Calculated properties

r²SCAN molecular dynamics run on (2×1)-reconstructed Si0.5Ge0.5(100) surface with one H bonded to each dimer atom and 0.8 HF per nm² added afterward, recoil ejection of SiHF from the surface, SiHF with 2 Si-Si bonds to the surface given a translational kick straight out along the normal, its Si starting 1.47 Å under the highest atom, in a 1.22 nm² cell at 0 K (remark: not checked against measurements) finished: estimated outward kinetic energy of the ejected SiHF after a recoil of 7.019 eV = 0.33 eV